According to DFT (r2SCAN), the Ti-Ta-Mo compound TiTa2Mo6 in P-31m has an atomic volume of 16.2 Å3/atom.
At the DFT (r2SCAN) level, the Sr-Pd-Au compound Sr4Pd2Au in R-3m shows an E_form of -0.56 eV/atom.
At the r2SCAN+SOC level, a neutral Al vacancy (4-fold site) in Sr2Pt4CuAl3 in P-4m2 (30-atom cell, from the pure elements) shows a ΔE_f of 1.97 eV.
According to DFT (r2SCAN), the (010) surface of SrTaF7 in P21/m (3.6 Å film) has an electron affinity (EA) of 2.57 eV.
According to HSEsol, Re substituting for vanadium in α-V2O5 in Pmmn (1 out of 8) has a calculated gap between the highest occupied and lowest unoccupied levels of 1.344 eV, a net magnetic moment of the simulation cell (spin only) of 2 μ_B and a maximum local spin moment of 0.734 μ_B.
At the hybrid DFT (HSE06) level, Ga5PAs4(100) surface in I-4m2 (slab thickness = 7.9 Å) shows an ionization potential (IP) of 5.45 eV.
At the DFT (PBEsol) level, Se substituting for Cl (site 1 of 2) in sodium cadmium tin chloride Na2CdSnCl6 in R3 (1 out of 24) shows a net magnetic moment of the simulation cell (spin only) of 1 μ_B and a maximum local spin moment of 0.238 μ_B.
At the hybrid DFT (HSE06) level, Ge substituting for S in Cu3AsS4 in P-43m (1 out of 16) shows a substitution energy of 2.23 eV.
At the DFT-LDA level, L21 SnCuRh2(110) surface (slab thickness = 8.7 Å) shows a calculated bandgap of 0.00 eV.
At the PBEsol+DMFT level, the Fe-Pd-In compound FePd6In in P4/mmm shows a largest screened d-shell local moment in the paramagnetic phase of 2.989 μ_B and a maximum equal-time d-shell moment of 3.104 μ_B.
At the r2SCAN+D3(BJ)-ATM level, the (10-10) surface of CdZn2Se3 in P31m (6.1 Å film) shows an ionization potential (IP) of 5.98 eV.
At the rVV10 level, the W-Pd-Ni compound WPdNi4 in F-43m shows a DOS within ~0.4 eV of E_F of 0.904 states/eV per atom.